N vacancy near the interface of SiO₂ on the polar faces of GaN, 5.9 Å into GaN from interface 2, N-face GaN (0001̄) / SiO₂, 4-fold Ga coordination by HSE06 hybrid DFT (remark: one site in one model) → shortest distance between Ga atoms on opposite sides of the vacancy, charge state +2 3.45 Å, largest Hirshfeld atomic magnetic moment, on Ga, in charge state +2 0.17 μB